Simulation summary

V_In defect in the interface region of a-HfO<sub>2</sub> on a-In<sub>3</sub>GaZn<sub>2</sub>O<sub>8</sub>, 3.2 Å into the amorphous In3GaZn2O8 from interface 1 by HSE06 (remark: one site in one model; shallow levels aren't counted; includes a wider rearrangement of the stack; a broken-symmetry spin state) → stable charge state at the VBM of amorphous In<sub>3</sub>GaZn<sub>2</sub>O<sub>8</sub> 2 e, stable defect charge for the Fermi level at the bottom of the conduction band of amorphous In<sub>3</sub>GaZn<sub>2</sub>O<sub>8</sub> -3 e